First-principles data

compound	space group	case	method	remark	result
ruthenium metal	Fm3̄m, no. 225	compressive loading in the [100] direction, uniaxial stress state	r²SCAN	run without spin, though a magnetic state lies lower at the highest stress	compressive Cauchy stress at a compressive strain of 0.8% 2.73 GPa; compressive Cauchy stress at a compressive strain of 2% 6.87 GPa; compressive Cauchy stress at a compressive strain of 4% 14.6 GPa; compressive Cauchy stress at a compressive strain of 6% 23.4 GPa; compressive Cauchy stress at a compressive strain of 8% 32.4 GPa
tungsten monocarbide	P6̄m2, no. 187	WC-type phase, compressed in the [101̄0] direction under uniaxial stress conditions	PBEsol	-	compressive Cauchy stress at a compressive strain of 12% 88.6 GPa; compressive Cauchy stress at a compressive strain of 14% 101.6 GPa; compressive Cauchy stress at a compressive strain of 15.3% 103.9 GPa; compressive Cauchy stress at a compressive strain of 15.8% 103.7 GPa
niobium mononitride	Fm3̄m, no. 225	compressive loading in the [100] direction, uniaxial stress state	PBEsol	in r2SCAN the structure is unstable, or nearly so, even before it's strained	compressive Cauchy stress at a compressive strain of 0.8% 5.82 GPa; compressive Cauchy stress at a compressive strain of 2% 15.3 GPa; compressive Cauchy stress at a compressive strain of 4% 33.4 GPa; compressive Cauchy stress at a compressive strain of 6% 57.1 GPa; compressive Cauchy stress at a compressive strain of 8% 84.2 GPa; compressive Cauchy stress at a compressive strain of 10% 118.1 GPa
PtAl2	Fm-3m	fluorite-type structure, in compression along [110], other stresses relaxed	RPBE	-	compressive Cauchy stress at a compressive strain of 0.8% 0.83 GPa; compressive Cauchy stress at a compressive strain of 2% 1.89 GPa; compressive Cauchy stress at a compressive strain of 4% 2.85 GPa; compressive Cauchy stress at a compressive strain of 5% 3.15 GPa